First-principles data

Within DFT (PBEsol), the rutile TiO2(110) surface in #136 (film 6.5 angstroms in thickness) is found to have a computed Eg of 2.37 eV. When bulk TiO2 (rutile, P42/mnm) is measured, the band gap is 3.05 eV (crystalline).
Within DFT (PBEsol), the HgMnSSe(11-20) surface in #156 (film 6.2 angstroms in thickness) is found to have a largest single-site spin moment (m_max) of 3.982 μ_B.
A neutral S vacancy (site 4 of 4) in Mo2WTaS8 in #187 (36-atom host supercell) was studied in PBE+D3(BJ) (remark: doubtful), where its mean density of states in a window of roughly ±0.4 eV centred on EF equals 0.213 states/eV per atom.
Within LAK, the (010) surface of MgV2O6 in C2/m (5.2 Å film) is found to have an ionization potential (IP) of 8.04 eV.